Computed values

Cl6 Ga1 Y1 in R-3, rhombohedral; GLLB-SC (remark: doubtful); hole effective mass (harmonic mean over directions) 1.210 m0
C18H10Br2N2 in P21/c, monoclinic; SCAN; hole effective mass (harmonic mean over directions) 2.887 m0
Br1 I1 Te1 Zr1 in R3m, rhombohedral; LDA; hole effective mass (harmonic mean over directions) 1.027 m0
Ba1 Hf1 S4 Sr1 in Cmmm, orthorhombic; r²SCAN (remark: doubtful); hole effective mass (harmonic mean over directions) 0.877 m0
lead scandium tantalate in P4/mmm, tetragonal; vdW-DF-C09 (remark: doubtful); hole effective mass (harmonic mean over directions) 0.484 m0
ordered GeSe0.5Te0.5 in Pmn21, orthorhombic; SCAN; hole effective mass (harmonic mean over directions) 0.209 m0
Au1 F6 Ga1 Na2 in C2/m, monoclinic, +0.5% biaxial strain in the (100) plane; HSE06 (remark: doubtful); hole effective mass (harmonic mean over directions) 6.023 m0
Al1 I6 Sb1 in C2/m, monoclinic; r2SCAN+rVV10 (remark: doubtful); hole effective mass (harmonic mean over directions) 1.847 m0